First-principles data

Compound, Space group, System, Theory, Remark, E_form [eV]
In4PAs3, Cmm2, "neutral In interstitial, 32-atom cell, from the pure elements", GGA-PBE, -, 2.4
Ge₅SnN₈, "Pm, no. 6", "neutral N monovacancy (site 5 of 8), 28-atom simulation cell, with respect to the elemental phases", PET-OMat-S+D3(BJ) (machine-learned potential), -, 1.0
Be₃Ni, "I4/mmm, no. 139", "neutral Ni monovacancy, Be-rich case, periodic cell with 36 atoms", r2SCAN meta-GGA, doubtful: it includes the strain energy of another functional's geometry, 1.4
LaYAl₂O₆, "R32, no. 155", "neutral Al monovacancy, 40-atom simulation cell, with respect to the elemental phases", GGA-PBEsol, -, 12.3
wurtzite InN, -, "neutral N monovacancy, N-rich case, periodic cell with 36 atoms", WC, doubtful: it includes the strain energy of another functional's geometry, 1.7
Sc₃InN₄, "R3̄m, no. 166", "neutral In monovacancy, 32-atom simulation cell, with respect to the elemental phases", GGA-PBEsol, -, 4.9
CaN₂, "I4/mmm, no. 139", "neutral N monovacancy, N-rich case, periodic cell with 24 atoms", r2SCAN meta-GGA, -, 0.3
α-TiNBr, "Pmmn, no. 59", "neutral H in an interstitial position, 24-atom simulation cell, with respect to the elemental phases", SevenNet-0+D3(BJ) (machine-learned potential), -, -0.1